Calculated properties

When Cd substituting for Ga adjacent to Cd substituting for Ga (Cd(Ga)–Cd(Ga)) in wurtzite gallium nitride in P6_3mc, hexagonal (charge +1, spin 3/2, about C1 symmetry, nucleus: Cd with 4 N at 2.12 to 2.23 Å, part of the defect, 2.17 Å from the atom with the most spin) is calculated with HSE06 (remark: the isotropic part lacks core polarization), the smallest-magnitude principal value of the ¹¹¹Cd hyperfine tensor is 240 MHz, the ¹¹¹Cd principal hyperfine coupling of intermediate magnitude is 261 MHz and the largest-magnitude principal value of the ¹¹¹Cd hyperfine tensor is 285 MHz.